DFT results

- single O adatom on the Ir(110) surface: PBEsol distance to the closest Ir atom at the energetically most favorable site 1.90 Å, vertical distance above the outermost atom of the clean surface, at the minimum-energy site 1.36 Å, Bader charge at the preferred adsorption site -0.74 e, abs(ms) of the adatom from Hirshfeld partitioning, lowest-energy adsorption site 0.00 μ_B